{"compound": "chlorine at the Σ7 (111) twist boundary in face-centered cubic copper", "system": "substituted for Cu where the boundary is most open, one solute atom per 1.16 nm² of grain boundary", "method": "DFT-r2SCAN", "remark": "this method missed its lab check", "ΔE_seg (bulk Cu substitutional reference, negative = exothermic segregation) [eV]": -0.61}
{"compound": "interfacial Cl in the Cu(111)/Ti-TiN(111) coincidence interface (Ti-terminated TiN)", "system": "substituting on the most open Cu site, one solute atom per 0.66 nm², matched at 4:3 surface cells, rotated by 30°, TiN strained by -2.4% and -2.4%", "method": "DFT-r2SCAN", "remark": "not checked against measurements; an idealized interface, with no sites tried inside the TiN", "ΔE_seg (bulk Cu substitutional reference, negative = exothermic segregation) [eV]": -1.07}
{"compound": "Mn at the Cu(111)/β-Si3N4(0001) coincidence interface", "system": "solute coverage 1 atom per 0.50 nm², 9:1 coincidence cell, 0° rotation, Si3N4 strained -0.3% and -0.3%", "method": "RPBE", "remark": "not checked against measurements; an idealized interface, with no sites tried inside the Si3N4", "lowest segregation energy, referenced to a substitutional site in bulk Cu (negative values favour segregation) [eV]": -0.47}
{"compound": "Cl at the Cu(111)/Ti(0001) coincidence interface", "system": "substituting on the most open Cu site, one solute atom per 0.66 nm², matched at 4:3 surface cells, rotated by 30°, Ti strained by -0.6% and -0.6%", "method": "DFT-r2SCAN", "remark": "not checked against measurements; an idealized interface, with no sites tried inside the Ti; a lower, rearranged form isn't counted", "ΔE_seg (bulk Cu substitutional reference, negative = exothermic segregation) [eV]": -1.34}
{"compound": "Cu(111)/bcc Ta(110) CSL heterointerface containing F", "system": "substituted for Cu at a distance of 0.2 Å from the interface, solute areal density 1/(0.78 nm²), lattice-matched with 14:10 surface cells at a relative rotation of 10.2°, Ta lattice strained 3.1% and -2.7%", "method": "DFT-r2SCAN", "remark": "not checked against measurements; an idealized interface, with no sites tried inside the Ta; the solute relaxes over 1 Å off that site", "ΔE_seg (bulk Cu substitutional reference, negative = exothermic segregation) [eV]": -1.32}
{"compound": "F at the Cu(111)/α-quartz SiO2(0001) coincidence interface with O-terminated SiO2", "system": "substituting on the most open Cu site, one solute atom per 0.66 nm², matched at 4:1 surface cells, rotated by 0°, SiO2 strained by 2.8% and 2.8%", "method": "DFT-r2SCAN", "remark": "not checked against measurements; an idealized interface, with no sites tried inside the SiO2; the solute relaxes over 1 Å off that site", "ΔE_seg (bulk Cu substitutional reference, negative = exothermic segregation) [eV]": -1.77}
{"compound": "Mn at the Cu(111)/W(110) coincidence interface", "system": "Γ = 1/1.11 atoms/nm², 10:8 interface supercell, twisted by 5.3°, W lattice strained -0.3% and -2.3%", "method": "DFT-PBEsol", "remark": "not checked against measurements; an idealized interface, with no sites tried inside the W", "lowest segregation energy, referenced to a substitutional site in bulk Cu (negative values favour segregation) [eV]": -0.25}
{"compound": "Sn at the coherently matched interface of an h-BN bilayer with Cu(111)", "system": "solute coverage 1 atom per 0.66 nm², 1:1 coincidence cell, 0° rotation, BN strained 0.7% and 0.7%", "method": "RPBE+D4", "remark": "not checked against measurements; an idealized interface, with no sites tried inside the BN", "lowest segregation energy, referenced to a substitutional site in bulk Cu (negative values favour segregation) [eV]": -1.10}